First-principles data

Within r²SCAN, an O atom (bonded to 2 Ga and 1 Zn; 2.99 Å from the defect) at interstitial H (charge -1; as a hydroxyl; nearest metals Ga at 2.2 Å, Zn at 2.3 Å, Ga at 2.7 Å, Ga at 2.7 Å and In at 3.0 Å) in a-InGaZnO₄ (remark: such values missed their lab check; a learned potential made the glass; metals trap two of the electrons, and in HSE06 such forms are almost never as stable as charge +1) is found to have a quadrupole coupling C_Q of ¹⁷O of 3.28 MHz and a field-gradient asymmetry η of 0.78.